DFT results

With HSE06, we obtain for a Ni-on-Ga substitution in zinc-blende gallium(III) phosphide in #216 (in its lowest form at each charge) (remark: the spin is unsure; not checked against measurements) an isotropic elastic dipole in charge state 0 (positive for lattice expansion) of -3.2 eV.